compound	system	theory	remark	result
amorphous HfO₂ bearing 6.7 OH per nm², with adsorbed PCl₃	molecular adsorbate, areal density 0.84 nm⁻²	r2SCAN+rVV10	not checked against measurements; one small patch, and a learned potential made the glass	adsorption energy (negative if bound) -0.80 eV
CH4 adsorbed on hydroxylated β-Ga2O3(010), with 5.8 terminal OH and 5.8 bridging OH per nm²	coverage 0.73 per nm², intact	RPBE-D3//r2SCAN+rVV10	not checked against measurements	adsorption energy (negative if bound) -0.24 eV
PhSH adsorbed on amorphous Si2N2O with 1.7 NH2, 3.4 OH and 3.4 NH per nm²	molecular adsorbate, areal density 0.85 nm⁻²	RPBE-D3//r2SCAN+rVV10	not checked against measurements; one small patch, and a learned potential made the glass; the surface is metastable, as it has a lower form	adsorption energy (negative if bound) -0.73 eV
EtOH adsorbed on β-Si3N4(0001) with 6.0 OH and 6.0 NH per nm²	molecular adsorbate, areal density 0.67 nm⁻²	HSE06-D3//r2SCAN+rVV10	not checked against measurements; the surface is metastable, as it has a lower form	adsorption energy (negative if bound) -0.75 eV
Zr(NEtMe)4 adsorbed on α-cristobalite SiO2(101) with 4.9 single silanols per nm²	coverage 0.61 per nm², intact	HSE06-D3//r2SCAN+rVV10	the same calculation in r2SCAN+rVV10 missed its lab check; at best metastable, as a reacted form is lower in r2SCAN+rVV10	adsorption energy (negative if bound) -1.17 eV
iPrOH adsorbed on amorphous Al2O3 with 7.2 OH per nm²	molecular adsorbate, areal density 0.90 nm⁻²	rev-vdW-DF2//r2SCAN+rVV10	not checked against measurements; one small patch, and a learned potential made the glass; the surface is metastable, as it has a lower form	adsorption energy (negative if bound) -1.11 eV
InCp adsorbed on hydroxylated wurtzite ZnO(10-10), with 3.0 terminal OH, 3.0 bridging OH and 3.0 H2O per nm²	molecular adsorbate, areal density 0.75 nm⁻²	ωB97M-V//r2SCAN+rVV10	not checked against measurements	adsorption energy (negative if bound) -0.55 eV
adsorbed NH₃ on Mo(110) with preadsorbed NH at 7.1 per nm²	periodic surface cell of 1.12 square nanometres	r2SCAN+rVV10//rev-vdW-DF2	the same calculation in rev-vdW-DF2 missed its lab check on clean surfaces; the layer rearranges into a lower form than its reference; the search may have missed a lower arrangement of the layer	adsorption energy (negative if bound) -0.79 eV; change in adsorption energy from the clean surface (positive if weaker) 0.42 eV
TiCl₄ adsorbed on the Si-terminated C54 TiSi₂(111) surface	-	optB88-vdW//rev-vdW-DF2	the same calculation in rev-vdW-DF2 missed its lab check	adsorption energy (negative if bound) -0.79 eV; formation energy (against Ti(s), HCl(g) and H2(g)) -5.85 eV
benzotriazole adsorbed on Si(100)-(2×1), with one H on each dimer atom	molecular adsorbate, areal density 0.85 nm⁻²	RPBE-D3//r2SCAN+rVV10	not checked against measurements	adsorption energy (negative if bound) -0.40 eV
Ta(NMe2)5 adsorbed on a free sheet of graphene	coverage 0.77 per nm², intact	rev-vdW-DF2//r2SCAN+rVV10	not checked against measurements	adsorption energy (negative if bound) -0.69 eV
adsorbed CO on Rh(111) with preadsorbed AlCl at 9.9 per nm²	periodic surface cell of 1.01 square nanometres	r2SCAN+rVV10//rev-vdW-DF2	the same calculation in rev-vdW-DF2 missed its lab check on clean surfaces; the layer rearranges into a higher form than its reference, and a lower one may exist; an adsorbed state may be short-lived; the slab's lower magnetic state isn't used	adsorption energy (negative if bound) -0.68 eV; change in adsorption energy from the clean surface (positive if weaker) 1.62 eV
CH₃CHCHC(CH₃)O/NiAl(110) with mixed Al/Ni termination	-	optB88-vdW//rev-vdW-DF2	the same calculation in rev-vdW-DF2 missed its lab check	adsorption energy (negative if bound) -1.33 eV; formation energy (against CH4(g), H2O(g) and H2(g)) 3.97 eV
Ir(211) with adsorbed CHCOH	-	RPBE//rev-vdW-DF2	the same calculation in rev-vdW-DF2 missed its lab check	adsorption energy (negative if bound) -3.06 eV; formation energy (against CH4(g), H2O(g) and H2(g)) 2.58 eV
O₂ on Cp-precovered Ru(0001) (1.3 Cp/nm²)	periodic surface cell of 1.59 square nanometres	optB88-vdW//rev-vdW-DF2	the same calculation in rev-vdW-DF2 missed its lab check on clean surfaces; an adsorbed state may be short-lived; it may split as it lands	adsorption energy (negative if bound) -2.43 eV
hydroxylated anatase TiO₂(001) (4.7 terminal OH per nm²) with adsorbed SOCl₂	molecular adsorbate, areal density 0.78 nm⁻²	ωB97M-V//r2SCAN+rVV10	not checked against measurements; the real surface's reconstruction is left out	adsorption energy (negative if bound) -0.62 eV
adsorbed CH₃C(CH₂)OH on Al-terminated RuAl(100)	-	rev-vdW-DF2	this method missed its lab check	adsorption energy (negative if bound) -1.35 eV; formation energy (against CH4(g), H2O(g) and H2(g)) 1.99 eV
CoCp(CO)2 adsorbed on Ge(100)-(2×1), with one Cl on each dimer atom	molecular adsorbate, areal density 0.78 nm⁻²	RPBE-D3//r2SCAN+rVV10	not checked against measurements	adsorption energy (negative if bound) -0.42 eV
SiBrI3 adsorbed on Si-terminated tetragonal MoSi2(112)	-	RPBE//rev-vdW-DF2	the same calculation in rev-vdW-DF2 missed its lab check	adsorption energy (negative if bound) 0.28 eV; formation energy (against HBr(g), SiH4(g), HI(g) and H2(g)) -2.11 eV
(3-aminopropyl)triethoxysilane adsorbed on 4H-SiC(0001), with one OH on each top Si atom	molecular adsorbate, areal density 0.56 nm⁻²	r2SCAN+rVV10	not checked against measurements; an idealized termination	adsorption energy (negative if bound) -1.24 eV
ZrCp(NMe2)3 adsorbed on bare W(110)	molecular adsorbate, areal density 0.88 nm⁻²	vdW-DF2	the same calculation in r2SCAN+rVV10 missed its lab check	adsorption energy (negative if bound) -1.55 eV
SiCl₃I adsorbate on the silicon-terminated (112) face of tetragonal-phase WSi₂	-	r2SCAN+rVV10//rev-vdW-DF2	the same calculation in rev-vdW-DF2 missed its lab check	adsorption energy (negative if bound) -0.54 eV; formation energy (against HCl(g), SiH4(g), HI(g) and H2(g)) -3.68 eV